PBEsol run on ZnTe [R3m] finished: stiffness matrix element C33 = 97.82 GPa, stiffness matrix element C44 = 19.98 GPa, ν_VRH = 0.294, longitudinal acoustic velocity (polycrystalline average) = 3.778 km/s, S-wave velocity of the polycrystalline material = 2.039 km/s, Debye temperature ΘD from the average sound velocity = 223.4 K [measured: ZnTe (F-43m): Poisson's ratio = 0.31, longitudinal speed of sound = 3.8 km/s (298 K), Debye temperature = 223 K]
PBEsol run on Mg2GeTe4 [No. 121] finished: stiffness matrix element C33 = 24.11 GPa, stiffness matrix element C44 = 14.22 GPa, ν_VRH = 0.342, longitudinal acoustic velocity (polycrystalline average) = 2.726 km/s, S-wave velocity of the polycrystalline material = 1.336 km/s, Debye temperature ΘD from the average sound velocity = 137.9 K
HSE06 run on Sn2Cu4La [No. 140] finished: stiffness matrix element C33 = 214.6 GPa, stiffness matrix element C44 = 41.27 GPa, ν_VRH = 0.308, longitudinal acoustic velocity (polycrystalline average) = 4.231 km/s, S-wave velocity of the polycrystalline material = 2.227 km/s, Debye temperature ΘD from the average sound velocity = 280.4 K
PBEsol run on CuRu8 [No. 139] finished: stiffness matrix element C33 = 493.4 GPa, stiffness matrix element C44 = 231.7 GPa, ν_VRH = 0.257, longitudinal acoustic velocity (polycrystalline average) = 6.719 km/s, S-wave velocity of the polycrystalline material = 3.842 km/s, Debye temperature ΘD from the average sound velocity = 537.5 K
PBEsol run on AgV6Se8 [No. 148] finished: stiffness matrix element C33 = 208.6 GPa, stiffness matrix element C44 = 24.67 GPa, ν_VRH = 0.346, longitudinal acoustic velocity (polycrystalline average) = 4.223 km/s, S-wave velocity of the polycrystalline material = 2.048 km/s, Debye temperature ΘD from the average sound velocity = 259.9 K
PBEsol run on silver metaphosphate (AgPO3) [No. 148] finished: stiffness matrix element C33 = 186.6 GPa, stiffness matrix element C44 = 18.17 GPa, ν_VRH = 0.339
PBEsol run on MgHfBi [P4/nmm] finished: stiffness matrix element C33 = 137.8 GPa, stiffness matrix element C44 = 24.82 GPa, ν_VRH = 0.283, longitudinal acoustic velocity (polycrystalline average) = 3.478 km/s, S-wave velocity of the polycrystalline material = 1.913 km/s, Debye temperature ΘD from the average sound velocity = 222.0 K
PBEsol run on Pd8Ta [No. 139] finished: stiffness matrix element C33 = 273.6 GPa, stiffness matrix element C44 = 110.1 GPa, ν_VRH = 0.342, longitudinal acoustic velocity (polycrystalline average) = 4.950 km/s, S-wave velocity of the polycrystalline material = 2.427 km/s, Debye temperature ΘD from the average sound velocity = 331.2 K
PBEsol run on SnSi5C6 [No. 115] finished: stiffness matrix element C33 = 346.7 GPa, stiffness matrix element C44 = 199.4 GPa, ν_VRH = 0.190, Vickers hardness predicted by an empirical model = 24.08 GPa, longitudinal acoustic velocity (polycrystalline average) = 10.08 km/s, S-wave velocity of the polycrystalline material = 6.233 km/s
r2SCAN run on Sc5As4S [No. 139] finished: stiffness matrix element C33 = 212.8 GPa, stiffness matrix element C44 = 52.54 GPa, ν_VRH = 0.221, longitudinal acoustic velocity (polycrystalline average) = 6.233 km/s, S-wave velocity of the polycrystalline material = 3.732 km/s, Debye temperature ΘD from the average sound velocity = 453.1 K
PBEsol run on AuMn5 [No. 189] (remark: doubtful: two programs disagree under PBEsol) finished: stiffness matrix element C33 = 474.9 GPa
PBEsol run on Y2Mg2O5 [No. 194], lattice parameters set to Mg2Sc2O5 values finished: stiffness matrix element C33 = 294.0 GPa, stiffness matrix element C44 = 34.34 GPa, ν_VRH = 0.417, longitudinal acoustic velocity (polycrystalline average) = 7.585 km/s, S-wave velocity of the polycrystalline material = 2.857 km/s, Debye temperature ΘD from the average sound velocity = 419.8 K